Crystal & Space group & expt. & Theory & Result \\
\hline
Mo$_{2}$BC & Cmcm, no. 63 & density 8.74 g/cm³ (from unit cell) & DFT-PBE & density ρ 8.56 g/cm^3; decomposition energy (negative if stable) 50 meV per atom; atomization energy per atom 6.95 eV atom⁻¹; total density of states (TDOS) at E$_{F}$ 0.37 per eV per atom \\
MnFeF4 & P-4m2 & - & r2SCAN+U & density ρ 4.56 g/cm^3; decomposition energy (negative if stable) 51 meV per atom \\
SeCl$_{2}$ & P4$_{1}$2$_{1}$2, no. 92 & - & r2SCAN+D4 & density ρ 2.77 g/cm^3; decomposition energy (negative if stable) 108 meV per atom \\
PbCs$_{2}$O$_{3}$ & Cmcm, no. 63 & - & DFT-r2SCAN & density ρ 6.37 g/cm^3; decomposition energy (negative if stable) -59 meV per atom; atomization energy per atom 3.47 eV atom⁻¹ \\
Be$_{2}$MgCl$_{6}$ & C2, no. 5 & - & r2SCAN+rVV10 & density ρ 2.12 g/cm^3; atomization energy per atom 3.77 eV atom⁻¹ \\
Hg$_{4}$Ti & Im-3m, no. 229 & - & DFT-PBEsol & density ρ 10.80 g/cm^3; total density of states (TDOS) at E$_{F}$ 0.86 per eV per atom \\
RbC4N3 & P-1 & - & DFT-r2SCAN & density ρ 1.89 g/cm^3; atomization energy per atom 5.61 eV atom⁻¹ \\
NaBF4 & P6222 & NaBF4 (phase not stated): density 2.47 g/cm³ (298 K, orthorhombic crystals) & r2SCAN+rVV10 & density ρ 2.28 g/cm^3; decomposition energy (negative if stable) 18 meV per atom; atomization energy per atom 5.02 eV atom⁻¹ \\